Computed values

MgZn₅Se₃Te₃ (P3m1, trigonal), +1.12% [112̄0]/[0001] shear strain by GGA-PBEsol → mean electron mass 0.12 m_e
MgZn6O7 (R3m) by PBEsol+D3(BJ) → mean electron mass 0.17 m_e
MoNiCu (P3m1, trigonal) by GGA-PBE → density 9.165 g/cm³, mean distance to the nearest neighbour 2.574 Å, lattice constant a 2.660 Å, lattice constant c 6.449 Å, mean distance from the Mo site to its 12 nearest neighbours 2.672 Å
YSc₂N₃ (I4/mmm, tetragonal) by GGA-PBE → energy of formation -1.8 eV/atom